Calculated properties

NbPt2S3Se3 [Cm]; optB88-vdW (remark: doubtful: it includes the strain energy of another functional's geometry); formation energy per atom: -0.6 eV/atom
silver tetraiodozincate [P4̄2m, #111]; DFT-PBEsol; mean atomic volume: 34 A^3/atom